[MS1] YNpSb2(110) surface in P4/mmm, film thickness 6.1 Å: density of states N(E) averaged over approximately E_F ± 0.2 eV = 0.336 states/eV per atom, spin polarization near the Fermi level = 89.54 %, largest local spin magnetic moment μ_spin = 3.856 Bohr magnetons
[HSE12s] Sn4SbAs2(101) surface in I-42m, film thickness 5.2 Å: workfunction = 4.55 eV
[hybrid DFT (HSE06)] PdNi2Sn in P4/mmm: elastic stiffness coefficient c33 = 236.3 GPa, elastic stiffness coefficient c44 = 92.70 GPa, Poisson's ratio (Hill) = 0.315
[MACE-MPA-0 (machine-learned potential)] Sr2SnO4 in Cmce, Ga substituting for Sn, 1 in 4: substitutional energy = 0.80 eV
[DFT-PBEsol] PtSbS in P2_13, substitutional tellurium impurity at the sulfur site (Te_S), site fraction 1/8: density of states N(E) averaged over approximately E_F ± 0.4 eV = 0.417 states/eV per atom
[DFT (r2SCAN)] NiBi2 in Pa-3, (110) surface, 4.6 Å film: workfunction = 4.17 eV
[DFT (r2SCAN)] geikielite (magnesium titanate) in R-3, substitutional molybdenum impurity at the titanium site (Mo_Ti), site fraction 1/8: unit cell dimension a = 5.069 Å, cell length c = 13.91 Å, average distance from the dopant site to its 6 nearest neighbors = 2.030 Å, relative change in volume per atom = 0.818 %
[r2SCAN+D3(BJ)-ATM] ScNb2Si2 in P4/mbm, (100) surface, 10.3 Å film: density of states N(E) averaged over approximately E_F ± 0.2 eV = 0.754 states/eV per atom
[DFT-PBEsol] KPH in P1: unit cell dimension a = 4.886 Å, lattice parameter b = 5.683 Å, cell length c = 5.985 Å, mass per unit volume = 1.644 g cm⁻³, mean nearest-neighbour distance = 1.855 Å, mean nearest-neighbour distance of P = 1.464 Å
[DFT (r2SCAN)] Mg8LaAg4 in I4/mmm: density of states N(E) averaged over approximately E_F ± 0.4 eV = 0.498 states/eV per atom
[PET-OMat-S (machine-learned potential)] IrNi5Zn6 in Cmmm: lowest zone-center optical phonon frequency (negative if imaginary) = 55.49 cm-1
[rev-vdW-DF2] Zr2NbSe6, substitutional tellurium impurity at the selenium site (Te_Se) (next to 1 Nb and 2 Zr) in a sheet, site fraction 1/18: density of states N(E) averaged over approximately E_F ± 0.4 eV = 0.462 states/eV per atom
[DFT (r2SCAN)] Y6ScGaN8 in R-3m, substitutional sulfur impurity at the nitrogen site (S_N) (site 2 of 4), site fraction 1/24 (remark: doubtful): substitutional energy = 0.20 eV
[DFT (LDA)] Ga3Al2BAs6 in P1, substitutional germanium impurity at the aluminum site (Ge_Al) (site 1 of 2), site fraction 1/4 (remark: doubtful: it includes the strain energy of another functional's geometry): substitutional energy = 1.56 eV
[DFT (LDA)] In3NP2 in Imm2, substitutional silicon impurity at the phosphorus site (Si_P), site fraction 1/10 (remark: doubtful: it includes the strain energy of another functional's geometry): substitutional energy = 1.71 eV
[r2SCAN+D3(BJ)] sodium carbide(010) surface in Immm, film thickness 13.5 Å: calculated direct band gap = 3.380 eV
[DFT (r2SCAN)] Pb2HfZr5O14 in Pm: mean bond length at the Zr site for 6-fold coordination = 2.115 Å, mean bond length at the Hf site for 6-fold coordination = 2.100 Å
[SOGGA] Cd9Al2Zn13O24 in P3, well-separated dopants (remark: doubtful: the moment doesn't fit the electron count, so bands are partly filled on this k-mesh): net spin magnetization integrated over the cell = 0.804 Bohr magnetons, largest local spin magnetic moment μ_spin = 0.033 Bohr magnetons
[r2SCAN+D4] MgCd2S3 in P3m1, neutral vacancy on the sulfur sublattice (V_S) (next to 4 Cd), relative to the pure elements, supercell of 24 atoms (remark: doubtful: it includes the strain energy of another functional's geometry): energy of formation = 3.27 eV
[hybrid DFT (HSE06)] silver thioarsenate(100) surface in Pmn2_1, film thickness 7.7 Å: mean nearest-neighbour distance = 2.291 Å, film thickness (nucleus to nucleus) = 7.595 Å, shortest interatomic contact = 2.142 Å
[DFT-PBEsol] FeCo2Ni2 in I4mm: polycrystalline transverse sound velocity = 3.387 km s⁻¹, θ_D from the mean sound velocity = 513.3 K
[r2SCAN-L] Zr4FeNi in I422, substitutional copper impurity at the nickel site (Cu_Ni), site fraction 1/4: density of states N(E) averaged over approximately E_F ± 0.4 eV = 1.169 states/eV per atom
[r2SCAN+rVV10] Y2SSeH2 in P-3m1: cell volume per atom = 15.8 Å3/atom
[rVV10] HfZrV2Se8 in C2/m, 2D form, 1 layer thick: magnetization M = 0.19 Bohr magnetons per atom